A top Sn atom (originally bonded to 5 O) carrying 2 dmae (the surface has 2 H on its O atoms; dmae = 2-dimethylaminoethoxide) on clean rutile SnO2(110) surface (1.29 nm² cell) was studied in r2SCAN+rVV10 (remark: a state may be metastable; crowded by its periodic images; sensitive to the slab's thickness), where its Bader charge of the Sn atom equals 2.58 e, its total Bader charge of the ligands equals -1.04 e, its outward displacement of the Sn atom equals 0.21 Å, its length of the Sn atom's shortest bond to the surface equals 2.03 Å and its number of the Sn atom's remaining bonds to the surface equals 4.